r2SCAN+rVV10 shifted to the HSE06 gap run on orthorhombic CsAcMnSe3 in Cmcm, #63 finished: direct absorption onset at α = 1 μm⁻¹ = 3.29 eV, calculated optical absorption onset relative to E_g = 0.22 eV, direct absorption onset at α = 10 μm⁻¹ = 3.65 eV, direct absorption coefficient at 589 nm = 0.00 per μm, theoretical maximum power conversion efficiency of a 0.5 μm thick solar cell from direct absorption = 2.2 %
r2SCAN run on orthorhombic Ni2RhSe4 in Imma, #74 finished: ρλ along the worst axis = 28.6 ×10⁻¹⁶ Ω m², degree of transport spin polarisation = -15 %